{"compound": "(11-20)-oriented trigonal Na₃ClI₂ surface", "space_group": "P-3m1", "system": "thickness t = 8.8 Å", "method": "rVV10", "theoretical minimum direct band gap [eV]": 3.130}
{"compound": "CdZnTe2", "system": "(11-20) film, about 9 Å thick ({110} on the underlying cubic axes)", "method": "GGA-PBEsol", "theoretical minimum direct band gap [eV]": 1.594}